{"formula": "Ga5P4Bi", "sg": "R3m", "xc": "GFN1-xTB (tight binding)", "volume [A^3/atom]": 25.1}